Simulation summary

At the PET-OMat-S (machine-learned potential) level, Ti₂Al (101̄0) (space group P6₃/mmc) (thickness t = 3.9 Å) shows a surface energy per unit area of 2.1 J/m².

According to PET-OMat-S (machine-learned potential), Zr₂GaSeS₃ (space group C2/m) has a volume of 25 A^3/atom.

According to MS-PBEl, WMoS₄ (space group Pc) (remark: doubtful) has a conduction-band effective mass of 0.66 m_0.

At the DFT-HSE06 level, PdCoSb₄ (space group P2₁/c) shows a theoretical band gap of 0.0 eV.

According to DFT-PBEsol, the (110) surface of In2PSb (space group Amm2) (6.4 Å film) has an average nearest-neighbor distance of 2.709 angstrom, a slab thickness between the outermost nuclei of 5.491 angstrom and a minimum distance between any two atoms of 2.528 angstrom.

According to MS1, Bi₄S₅Se (010) (space group C2/m) (thickness t = 6.1 Å) (remark: doubtful: it includes the strain energy of another functional's geometry) has a surface energy per unit area of 0.3 J/m².

At the DFT-r2SCAN level, Zn-site In (In_Zn) in RbLiZnO₂ (space group C2/m) (site fraction 1/6) shows an a of 10.99 angstrom, a lattice parameter b of 3.435 angstrom, a c lattice constant of 8.530 angstrom, an average bond length at the dopant site (4 nearest neighbors) of 2.175 angstrom and a relative variation of the volume per atom of 4.809 %.

According to DFT-HSE06, Pb₆Se₅Te (101̄0) (space group P3̄m1) (thickness t = 7.5 Å) has an EA of 4.0 eV.